CaRhSbO6 [P-31c, #163] by DFT-r2SCAN -> worst-axis resistivity scaling figure of merit ρ_0 × λ 380 ×10⁻¹⁶ Ω m², spin polarization of the current -100 %